First-principles data

hydroxylated (101) face of α-cristobalite SiO$_2$ with 4.9 OH nm⁻² present as single silanols, band of the torsion of OH bonded to Mo (mixed with the bend of OH bonded to Mo; the higher in wavenumber of 2 such; one mode per cell) at the reacting site after the step O-MoCl3(OH)* + H2O → O-MoCl2(OH)2* + HCl (earlier: MoCl5 binds at O-H and loses Cl as HCl, then H2O replaces the grafted group's Cl with OH, releasing HCl), 1.6 nm² cell
functional: r2SCAN+rVV10
remark: such values missed their lab check in r2SCAN+rVV10; the product may have lower forms; less sure, as it couples to atoms that were held
harm. freq.: 780 cm-1
harmonic wavenumber after deuteration (H → D): 568 cm-1